DFT-r2SCAN gives CrRh3Ga2 in P-3m1 a volume of 13.6 Å³ per atom.
DFT-r2SCAN predicts that Mn4CoZnN2 in P-6m2, No. 187 has a volume of 11.3 Å³ per atom.
DFT-r2SCAN predicts that Cu2Te2Se in P-1, No. 2 has a volume of 24.4 Å³ per atom.
DFT-r2SCAN predicts that Ti2CuAl in P4/mmm, No. 123 has a volume of 15.2 Å³ per atom.
DFT-r2SCAN gives CaSiP2 in C2/c, No. 15 a volume of 21.4 Å³ per atom.
DFT-r2SCAN gives PdSiSe in Pca21 a volume of 17.9 Å³ per atom.
DFT-r2SCAN gives ZrTi2PdN in P4/mmm, No. 123 a volume of 14.9 Å³ per atom.
r²SCAN+rVV10 predicts that C16H20FeLiN in P-1 has a volume of 8.2 Å³ per atom.
DFT-r2SCAN gives Mg4VPt5 in P4/mmm, No. 123 a volume of 15.3 Å³ per atom.
DFT-r2SCAN predicts that La5YSn3 in P6_3/mcm, No. 193 has a volume of 31.9 Å³ per atom.
DFT-r2SCAN gives Fe3RhPt12 in P4/mmm a volume of 14.7 Å³ per atom.
DFT-r2SCAN predicts that CaAgIn6 in P4/mmm, No. 123 has a volume of 26.6 Å³ per atom.
DFT-r2SCAN gives ThCr2Si2-type SrCo2Si2 a volume of 16.5 Å³ per atom.
DFT-r2SCAN predicts that Ag3Mg(AsO4)2 in P1, No. 1 has a volume of 14.8 Å³ per atom.
DFT-r2SCAN gives Y2RuPdGa4 in Amm2, No. 38 a volume of 18.3 Å³ per atom.
r²SCAN+rVV10 gives RbHg2InBr8 in P-1, No. 2 a volume of 33.2 Å³ per atom.